DFT results

Cl adatom on Si-precovered (11.8 per nm²), Si-terminated TaSi2(10-12) (simulation cell of 1.53 nm² in the surface plane) was studied in RPBE//rev-vdW-DF2 (remark: the same calculation in rev-vdW-DF2 missed its lab check on clean surfaces), where its adsorption energy (negative if bound) equals -3.40 eV and its change in adsorption energy from the clean surface (positive if weaker) equals -0.29 eV.
Within GGA-PBEsol, the band of the C-C stretch of CH bonded to two C and Pt (mixed with the bend of CH bonded to two C and Pt; bend of CH bonded to two C, Ir and Pt; the highest in wavenumber of 3 such; one mode per cell) at the reacting site after the step Pt(MeCp)Me3 → C9H15Pt* + H* (Pt(MeCp)Me3 dissociates at a C-H bond of the ring's methyl) on uncovered (111) face of iridium (lateral cell size 1.0 nm²) (remark: such values missed their lab check in r2SCAN+rVV10; the product may have lower forms) is found to have a harmonic wavenumber of 1380 cm-1.
Within r2SCAN+rVV10, a CuInP2Se6 monolayer with the CuInP2S6 prototype structure (at -2% biaxial strain, uniform polarization reversal at fixed lattice, starting with the dipole pointing up, s is the path length over all atoms) (remark: not checked against measurements) is found to have a height of the mobile cation above the layer's middle at s = 0.36 Å of 0.94 Å, a height of the mobile cation above the layer's middle at s = 0.74 Å of 0.60 Å, a height of the mobile cation above the layer's middle at s = 1.05 Å of 0.33 Å, a height of the mobile cation above the layer's middle at s = 1.47 Å of 0.03 Å, a height of the mobile cation above the layer's middle at s = 1.69 Å of 0.05 Å and a height of the mobile cation above the layer's middle at s = 1.94 Å of 0.00 Å.
The reaction La-O + H2O → La-OH + H-O of one molecule with one La-O bond in amorphous La2O3 (at one 2.35 Å bond picked as typical, with the attacked La bonded to 6 O, and the leaving O to 4 La at angles of 92°, 100° and 159° to the bond, in the product) was studied in r2SCAN+rVV10 (remark: a learned potential made the glass; other bonds change too; the molecule splits at another bond first; the attacked bond doesn't fully break), where its Bader charge of the attacked La equals 2.10 e, its Bader charge of the leaving O equals -1.36 e, its Bader charge of the molecule's O equals -1.38 e and its Bader charge of the transferred H equals 0.57 e.
An In atom (neighbours O at 2.05, 2.15 and 2.30 Å; nearest metal Ga at 3.18 Å; 3.12 Å from the defect) with the most spin in its sphere at an O vacancy holding one H (charge 0; as H on metal; the missing O was bonded to 3 In and 1 Ga; nearest metals Ga at 2.1 Å, In at 2.5 Å, In at 2.7 Å, In at 3.2 Å and In at 3.2 Å) in amorphous indium-gallium oxide (1:1 In:Ga) was studied in LAK on r2SCAN geometries (remark: not checked against measurements; a learned potential made the glass; the isotropic part lacks core polarization; this form is never the stable one in HSE06), where its isotropic ¹¹⁵In hyperfine coupling equals 7346 MHz, its principal ¹¹⁵In hyperfine value (smallest in size) equals 7238 MHz, its principal ¹¹⁵In hyperfine value (middle in size) equals 7241 MHz and its principal ¹¹⁵In hyperfine value (largest in size) equals 7560 MHz.
the elementary step SiHCH3* + * → SiCH3* + H* on Mo5Si3(110) with Si termination was studied in harmonic transition-state theory on r2SCAN+rVV10//rev-vdW-DF2 (remark: the same calculation in rev-vdW-DF2 missed its lab check on barriers), where its log10 of the forward rate constant in s⁻¹ (200 °C) equals 10.5, its log10 of the forward rate constant in s⁻¹ (300 °C) equals 10.9, its log10 of the forward rate constant in s⁻¹ (400 °C) equals 11.2 and its log10 of the backward rate constant in s⁻¹ (300 °C, per site at unit coverages) equals 7.6.
Ag on Zr's site in Pb2ZrTiO6 (R3m) was studied in DD-RSH-CAM (remark: less sure for a partly filled d or f shell), where its transition level above valence band (+3/+2) equals 0.81 eV, its transition level below conduction band (+3/+2) equals 3.61 eV, its transition level above valence band (+2/-2) equals 0.88 eV, its transition level below conduction band (+2/-2) equals 3.54 eV, its transition level above valence band (-2/-3) equals 1.07 eV and its transition level below conduction band (-2/-3) equals 3.35 eV.
Within r2SCAN+rVV10, the etch step SOCl2(g) → Cl (on 1 Ni) + SOCl (on 2 Ni and 1 O), with the surface's Ni-O parted (SOCl2 breaking its S-Cl bond) on unpassivated NiO(100) surface (lateral cell area of 1.38 nm²) (remark: no Hubbard U; the saddle covers only a later part of the step; the saddle may be that of another motion) is found to have a Cl-S distance at the transition state (a bond that the reaction breaks) of 5.57 Å and a lower bound on the transition state's imaginary frequency of 39 cm-1.
Within HISS, interstitial Ni in α-Al2O3 (R-3c) (net spin 1 μB at charge +1 and 0 μB at charge 0) (remark: this method missed its lab check) is found to have a transition level above valence band (+1/0) of 7.13 eV and a transition level below conduction band (+1/0) of 2.31 eV.
C on Si's site next to Cl on C's site in 4H-SiC (P63mc) (on the hexagonal site of C and the quasi-cubic site of Si, net spin 0 μB at charge +1 and 1 μB at charge 0) was studied in HSE06 + one-dimensional multiphonon theory (remark: the carrier changes its orbital on the way; depends on the cell's size; from an extrapolated curve; near or past the s-wave limit, so it only shows fast capture; such values missed their lab check badly, and real capture can be far faster), where its direct multiphonon capture cross-section at 300 K (electron capture at charge +1) equals 4.4e-13 cm², its direct multiphonon capture cross-section at 150 K (electron capture at charge +1) equals 9.6e-13 cm², its direct multiphonon capture cross-section at 450 K (electron capture at charge +1) equals 2.6e-13 cm², its direct multiphonon capture coefficient at 300 K (electron capture at charge +1) equals 8.7e-06 cm³/s and its activation energy of the capture cross-section near 300 K (electron capture at charge +1) equals -0.03 eV.
Within HSE06-D3(BJ)//r2SCAN+rVV10 with a ωB97M-V cluster correction, the etch step (*NH)SiF2(CH3) + H2O(g) → *NH2 + SiF2(CH3)(OH)(g) (H2O breaking the last Si-N back bond) on α-cristobalite SiO2(101) with 4.9 single silanols per nm² (1.63 nm² cell) (remark: not checked against measurements) is found to have an adsorption energy before reaction (negative if bound) of -0.65 eV, a reaction energy (from the separated reactants to the separated products) of -0.18 eV, a reaction energy (from the separated reactants to the adsorbed products, before desorption) of -0.64 eV and a desorption energy of the gaseous product of 0.45 eV.
A Ga atom (neighbours O at 1.84, 1.86, 1.86 and 1.89 Å; nearest metal Ga at 3.22 Å; 2.24 Å from the defect) at interstitial H (charge +1; as a hydroxyl; nearest metals Ga at 2.2 Å, Ga at 2.4 Å, Ga at 2.5 Å, In at 2.9 Å and Ga at 3.3 Å) in amorphous indium-gallium oxide (1:2 In:Ga) was studied in r2SCAN ΔSCF (remark: not checked against measurements; a learned potential made the glass; without the cell's charged background, about 0.2 eV higher per unit of positive charge), where its core-level Ga 2p binding-energy shift (relative to its element's mean in the defect-free film) equals 0.18 eV.
Within PBEsol on HSE06 geometries, Ta(Hf)–N(O) in ordered Hf0.5Zr0.5O2 (Pc) (polar orthorhombic phase, Hf and Zr in alternate (001) planes, charge +1, spin 1/2, on the O site with 2 Hf and 1 Zr at a mean 2.11 Å, about C1 symmetry, nucleus: Ta with 1 N at 2.00 Å and 6 O at 2.01 to 2.17 Å, part of the defect, 2.0 Å from the atom with the most spin) (remark: transition-metal guests' couplings missed their lab check; this charge is never the stable one; the isotropic part lacks core polarization) is found to have an axial ¹⁸¹Ta hyperfine coupling b (A∥ = a + 2b) of 2.11 MHz.
Within LAK on r2SCAN geometries, a Zn atom (bonded to 4 O; 3.56 Å from the defect) at interstitial H (charge +1; as a hydroxyl; nearest metals Zn at 2.3 Å, Zn at 2.4 Å, Zn at 2.4 Å, Ga at 2.6 Å and Zn at 3.1 Å) in amorphous Ga-Zn oxide (Ga:Zn = 1:5) (remark: such values missed their lab check; a learned potential made the glass; includes a lasting rearrangement of the glass) is found to have a quadrupole coupling C_Q of ⁶⁷Zn of 23.8 MHz.
Within r2SCAN+rVV10 + harmonic transition-state theory on rescaled rev-vdW-DF2 geometries and vibrations, P diffusion into the Si-terminated CoSi2(111) surface (P coverage 2.0 atoms/nm², from the most stable surface site to the most stable subsurface site up to 2.58 Å deep) (remark: not checked against measurements; the thin clean slab is slightly more stable with its upper planes slid; the saddle leads to a state with a displaced host atom) is found to have a log10 of the rate constant in s⁻¹ (200 °C) of -25.5, a log10 of the rate constant in s⁻¹ (300 °C) of -18.9 and a log10 of the rate constant in s⁻¹ (400 °C) of -14.2.
Co on Zn's site in ZnTe (F-43m) (net spin 3 μB at charge 0 and 2 μB at charge -1) was studied in r²SCAN (remark: this method missed its lab check), where its transition level above valence band (0/-1) equals 1.18 eV and its transition level below conduction band (0/-1) equals 0.62 eV.